Calculated properties

PET-OMAD-S+D3(BJ) (machine-learned potential) predicts that ZrPt2S6 (No. 12) (remark: doubtful: it relaxed to a cell whose proportions differ from the given one's by over 8%) has a lowest optical phonon at the zone centre (negative if imaginary) of 16.43 cm⁻¹.
SevenNet-l3i5 (machine-learned potential) predicts that Y5N3O3 (No. 25) has a lowest optical phonon at the zone centre (negative if imaginary) of 31.37 cm⁻¹.
PBEsol gives BaCa2Ag3O6 (No. 12) a lowest optical phonon at the zone centre (negative if imaginary) of -96.41 cm⁻¹.
SevenNet-0 (machine-learned potential) gives Cs4PtO4 (No. 12) a lowest optical phonon at the zone centre (negative if imaginary) of 52.19 cm⁻¹.
PBEsol gives Al3AsS3 (No. 8) a lowest optical phonon at the zone centre (negative if imaginary) of 68.50 cm⁻¹, an onset of strong absorption (10 per μm) of 3.367 eV, a reflectance at 589 nm of 22.57 %, a refractive index at 589 nm of 2.810, an extinction coefficient at 589 nm of 0.029 and a refractive index at 193 nm of 2.040.
MACE-MPA-0 (machine-learned potential) gives Ir6CoSi7 (No. 123) a lowest optical phonon at the zone centre (negative if imaginary) of -59.90 cm⁻¹.
MACE-MPA-0 (machine-learned potential) gives Mo5Co (No. 65) a lowest optical phonon at the zone centre (negative if imaginary) of 23.74 cm⁻¹.
LDA gives Si2H2Cl4 (No. 14) (under 4 GPa pressure) a lowest optical phonon at the zone centre (negative if imaginary) of 55.63 cm⁻¹.
MACE-MPA-0 (machine-learned potential) predicts that Ge6SnSSe6 (No. 160) has a lowest optical phonon at the zone centre (negative if imaginary) of 23.78 cm⁻¹.
PBEsol gives MgIn2ZrN4 (No. 25) a lowest optical phonon at the zone centre (negative if imaginary) of 73.48 cm⁻¹.
PBEsol gives Sc4PtNi2Al (R-3m) a lowest optical phonon at the zone centre (negative if imaginary) of 51.25 cm⁻¹.
PET-OMat-S (machine-learned potential) predicts that In3Ga3Al4P6As4 (Cm) has a lowest optical phonon at the zone centre (negative if imaginary) of 39.48 cm⁻¹.
SevenNet-0 (machine-learned potential) gives Nb2Cr2CN2 (No. 44) a lowest optical phonon at the zone centre (negative if imaginary) of 64.32 cm⁻¹.
r2SCAN+D3(BJ) predicts that C8H6F3NO (No. 2) (under 3 GPa pressure) has a lowest optical phonon at the zone centre (negative if imaginary) of 59.17 cm⁻¹.
r2SCAN predicts that YPdSi (No. 194) (remark: doubtful: it relaxed to a cell whose proportions differ from the given one's by over 8%) has a lowest optical phonon at the zone centre (negative if imaginary) of 73.11 cm⁻¹.
SevenNet-0 (machine-learned potential) gives Mg4Rh2IrAu (R-3m) a lowest optical phonon at the zone centre (negative if imaginary) of 54.48 cm⁻¹.
PBEsol predicts that Ba2NiO3F (No. 129) has a lowest optical phonon at the zone centre (negative if imaginary) of 41.77 cm⁻¹.
PET-OMat-S (machine-learned potential) predicts that PbGe7 (P-4m2) has a lowest optical phonon at the zone centre (negative if imaginary) of 38.47 cm⁻¹.
PBEsol gives YPt2Al (P63/mmc) a lowest optical phonon at the zone centre (negative if imaginary) of 66.87 cm⁻¹.
SevenNet-l3i5 (machine-learned potential) gives CaLaAg (No. 107) a lowest optical phonon at the zone centre (negative if imaginary) of 76.91 cm⁻¹.
vdW-DF-C09 predicts that ordered AlAs0.25Sb0.75 (No. 121) has a lowest optical phonon at the zone centre (negative if imaginary) of 66.08 cm⁻¹.
r2SCAN predicts that ordered Ta0.5Nb0.5Mo (No. 47) (-3% equibiaxial strain in (010)) has a lowest optical phonon at the zone centre (negative if imaginary) of 165.9 cm⁻¹.
LDA gives Ca8Rh (No. 225) a lowest optical phonon at the zone centre (negative if imaginary) of 66.93 cm⁻¹.
LDA predicts that Hf4ZrFe5 (P4/mmm) has a lowest optical phonon at the zone centre (negative if imaginary) of 43.73 cm⁻¹.
optPBE-vdW predicts that VAu (No. 123) (remark: not the ground state; doubtful) has a lowest optical phonon at the zone centre (negative if imaginary) of 147.9 cm⁻¹.
r2SCAN predicts that Cd3In (No. 221) (+0.8% equibiaxial strain in (001)) has a lowest optical phonon at the zone centre (negative if imaginary) of 52.66 cm⁻¹.
PET-OMat-S (machine-learned potential) predicts that KHf2Cl6 (No. 162) has a lowest optical phonon at the zone centre (negative if imaginary) of -72.58 cm⁻¹.
SevenNet-l3i5 (machine-learned potential) gives B4P3As (No. 38) a lowest optical phonon at the zone centre (negative if imaginary) of 136.3 cm⁻¹.
PBEsol predicts that Sn4SSe2Te (No. 99) has a lowest optical phonon at the zone centre (negative if imaginary) of -68.74 cm⁻¹.
PBEsol predicts that Zr3Pt (No. 63) has a lowest optical phonon at the zone centre (negative if imaginary) of 66.76 cm⁻¹.
HSE06 gives ScTiGeN (No. 164) a lowest optical phonon at the zone centre (negative if imaginary) of 88.91 cm⁻¹.
PET-OMat-S (machine-learned potential) predicts that CoPd2Ni5 (Cmmm) has a lowest optical phonon at the zone centre (negative if imaginary) of 90.68 cm⁻¹.